compound	symmetry	case	functional	result
Zr2CuGeSi3	Cmcm	(131) surface	r²SCAN	surface energy 1.69 J/m2
BaCaGe	No. 62	-	r²SCAN	volume 33.3 Å³/atom
Zr4Ir(100)	No. 87	-	r²SCAN+rVV10	surface energy 1.92 J/m2
NaPd5Si2(114)	No. 139	-	r²SCAN	surface energy 1.09 J/m2
TiPt5Be4	No. 123	-	r²SCAN	bulk modulus 227 GPa
MgPd3P2(100)	No. 12	-	r²SCAN	surface energy 0.90 J/m2
Bi5Fe2O12(11-1)	No. 12	-	r²SCAN	ionization energy 4.86 eV
FeGa2O4	No. 74	-	r²SCAN+U	density 5.90 g/cm³; energy above competing phases 17 meV/atom
rankinite (tricalcium disilicate)	-	-	HSE	computed band gap 6.17 eV
MgMoO3	No. 62	-	r²SCAN+U	volume 10.7 Å³/atom
Sc2Mn3Ir	No. 12	-	r²SCAN	density 7.59 g/cm³; energy above competing phases -22 meV/atom; cohesive energy 4.62 eV/atom; states at Fermi level 0.74 per eV per atom
ScAsTe	No. 129	-	r²SCAN+rVV10	energy of formation -1.12 eV/atom